We ran HSE06 + Boltzmann transport with a constant mean free path on SrZn₂ in Imma, orthorhombic (r2SCAN structure, axes a < c < b) (remark: not checked against measurements) and found that its relative resistivity change in a transverse magnetic field (orbital effect, averaged over three axes, B times mean free path of 100 T nm) is 3.0 %, its relative resistivity change in a transverse magnetic field (orbital effect, averaged over three axes, B times mean free path of 1000 T nm) is 69 %, its ordinary (orbital) longitudinal magnetoresistance averaged over three axes at a field–mean-free-path product of 100 T nm is 1.8 % and its ordinary (orbital) longitudinal magnetoresistance averaged over three axes at a field–mean-free-path product of 1000 T nm is 24 %.